Computed values

With HSE06 hybrid DFT, we obtain for As on Si's site next to Mg on Si's site in 4H-SiC (P63mc) (4H polytype, charge 0, spin 1/2, on the quasi-cubic site of Si and the quasi-cubic site of Si, about C1 symmetry, nucleus: C with 4 Si at 1.88 to 1.90 Å, 2.87 Å from the atom with the most spin, the lower in isotropic coupling's size of 2 such) a principal ¹³C hyperfine coupling constant of smallest magnitude of 9.80 MHz, an intermediate-magnitude principal value of the ¹³C hyperfine tensor of 9.93 MHz, an A(¹³C) principal value (largest in magnitude) of 30.1 MHz and a core polarisation term of the ¹³C isotropic HFCC of -7.22 MHz. With HSE06 hybrid DFT, we obtain for Mo on C's site in C (Fd-3m) (charge +1, spin 1/2, about C2v symmetry, nucleus: C with 4 C at 1.50 to 1.56 Å, 2.63 Å from the atom with the most spin, mean of 4 alike) a principal ¹³C hyperfine coupling constant of smallest magnitude of 23.2 MHz, an intermediate-magnitude principal value of the ¹³C hyperfine tensor of 23.3 MHz, an A(¹³C) principal value (largest in magnitude) of 29.9 MHz and a core polarisation term of the ¹³C isotropic HFCC of -1.32 MHz.